Calculated properties

(001)-oriented tetragonal P4mm BaTiO3 sandwiched between SrO-terminated SrRuO3(001) (bottom) and Al(001) (top), with the electrodes shorted, 17 cation planes thick, ending in TiO2, cubic perovskite SrRuO3 and fcc Al strained to fit the film, abrupt single-domain model, polarized away from the top interface, planes counted from the interface that the polarization points away from | r2SCAN+rVV10 (remark: not checked against measurements; an electrode reconstructed) | N(EF) in cation plane 13 0.011 per eV per cation | N(EF) in cation plane 14 0.00012 per eV per cation | N(EF) in cation plane 15 0.0069 per eV per cation | N(EF) in cation plane 16 0.0014 per eV per cation | N(EF) in cation plane 17 0.076 per eV per cation
short-circuited RuAl/KNbO3/RuAl (001) heterostructure with Ru-terminated RuAl and with KNbO3 in the tetragonal P4mm phase, 16 cation planes thick, ending in NbO2 below and KO above, CsCl-type RuAl strained to fit the film, abrupt single-domain model, polarized toward the top interface, planes counted from the interface that the polarization points away from | r2SCAN+rVV10 (remark: not checked against measurements; the electrode is strained by up to 5.8%) | N(EF) in cation plane 13 0.018 per eV per cation | N(EF) in cation plane 14 0.0021 per eV per cation | N(EF) in cation plane 15 0.24 per eV per cation | N(EF) in cation plane 16 0.083 per eV per cation